DFT results

When the reaction O-Y(MeCp)2* + O3 → O-Y(MeCp)(MeCpO3)* (oxidant's insertion; following O-H* + Y(MeCp)3 → O-Y(MeCp)2* + MeCpH; the grafted Y is bonded to one O and one OH of the surface) on α-cristobalite SiO2(101) with 4.9 single silanols per nm² (1.63 nm² cell) is calculated with r2SCAN+rVV10, the Bader charge on the reacting Y atom in the transition state is 2.07 e.